Simulation summary

Crystal, Space group, System, Method, Result
Li4Rh7P6, #229, -, "a learned potential, Reuss's bound at 300 K, on a structure that the potential relaxed and DFT didn't", Reuss bulk modulus at 300 K by a learned potential 159.5 GPa
LuNiCd7, Cmcm, -, "PBEsol, quasi-harmonic to first order", mean linear thermal expansion at 300 K by PBEsol 21.8 10⁻⁶/K; mean Grüneisen parameter at 300 K by PBEsol 2.29; thermal pressure coefficient at 300 K by PBEsol 4.76 MPa/K
LuReC2, #194, -, r²SCAN, formation energy -0.31 eV/atom
TlBa2Nb3O10, P4/mmm, -, r²SCAN, electronic permittivity by r2SCAN 4.77
K2PtO, #123, -, "PET-MAD, harmonic (on a structure that the potential relaxed and DFT didn't)", "lowest optical phonon at Γ (negative if imaginary) by a learned potential 36 cm⁻¹; highest phonon at Γ without the LO shift by a learned potential 711 cm⁻¹; lowest phonon among the waves that double the cell (negative if imaginary) by a learned potential -15 cm⁻¹; most imaginary phonon (negative, or 0 if there is none) by a learned potential -15 cm⁻¹; top of the phonon spectrum by a learned potential 737 cm⁻¹"
Ga5Sn2As7I2, #44, -, r2SCAN+rVV10, mean electron effective mass 0.13 m_e
Sr5In2N3, Cmmm, -, "a learned potential, which relaxed it where DFT didn't", "volume, as a learned potential alone relaxes it 24.31 Å³ per atom; formation energy, as a learned potential alone relaxes it -0.490 eV per atom; energy above rivals, as a learned potential alone relaxes it 106 meV per atom"
SbSiTe3, #148, -, r2SCAN+rVV10, calculated Kane energy of the transition across the least direct gap 0.87 eV; calculated height of the onset of absorption above the band gap 0.29 eV
TiV3C2As2, #156, -, PBEsol, rise of the phonon-limited resistivity with temperature at 300 K 0.44 % per K
MoSi2P2Te2, P-6m2, -, HSE06, calculated least direct gap 1.02 eV
Y2MgCBr4, P-3m1, temperature: 300, r2SCAN+rVV10, lattice thermal conductivity in r2SCAN with dispersion forces at 300 K in the best direction 7.8 W/(m K); mean lattice thermal conductivity with one isotope of each element at 300 K by the Boltzmann equation in r2SCAN 5.48 W/(m K); free path beyond which half of the heat is carried at 300 K by the Boltzmann equation in r2SCAN 23.4 nm
BaAg2GeSe4, #23, -, r2SCAN+rVV10, net magnetic moment 0.00 μB/atom